At the r²SCAN level, Tl$_2$Cd$_2$Te$_3$ [P4$_1$2$_1$2] shows an average volume per atom of 34.8 Å3/atom.

At the r2SCAN+rVV10 level, Cs$_4$Au$_3$NH$_2$ [Amm2] shows a net magnetic moment μ of 0.00 Bohr magnetons per atom.

According to r²SCAN, CeNi$_4$B [P6/mmm] (remark: the magnetic order is undecided) has a maximum local magnetic moment of 0.16 μ_B, a saturation magnetization of 0.02 T, a magnitude of the spin polarization at the Fermi level of 8 % and an energy gain of the FM state over the most stable alternative spin configuration of 0.0 meV per magnetic atom.

According to r²SCAN, BaAgSb [P-6m2] has a theoretical density of 6.33 g cm⁻³, a decomposition energy ΔE$_d$ (compound minus competing phases) of 32 meV/atom and an E$_{coh}$ per atom of 3.39 eV atom⁻¹.

According to HSE, LiCN [P6$_3$mc] has a computed E$_g$^dir of 6.62 eV.

At the r2SCAN+rVV10 level, Cs$_2$AgRuCl$_6$ [Fm$\bar{3}$m] shows a ΔE$_f$ of -1.47 eV atom⁻¹.

According to r2SCAN+U, MnPO$_4$ [C2/c] has a theoretical density of 3.76 g cm⁻³ and a decomposition energy ΔE$_d$ (compound minus competing phases) of -47 meV/atom. Experiment gives MnPO4 (purpurite, Pnma) a density of 3.4 g/cm³.

According to r2SCAN+rVV10, CsCrTe$_2$ [R$\bar{3}$m] has a computed E$_g$^dir of 1.25 eV.

According to r2SCAN+rVV10, TaNSe [R-3m] has a net magnetic moment μ of 0.00 Bohr magnetons per atom.

At the GGA-PBE level, LuTeCl [P63mc] shows a ΔE$_f$ of -1.63 eV atom⁻¹.

At the GGA-PBE level, Ti$_3$Cu [P4/mmm] shows a theoretical density of 5.41 g cm⁻³, an E$_{coh}$ per atom of 4.91 eV atom⁻¹ and a N(E$_F$) of 0.82 per eV per atom.

At the r2SCAN+rVV10 level, VO(OH) [Pmn2$_1$] shows a net magnetic moment μ of 0.50 Bohr magnetons per atom.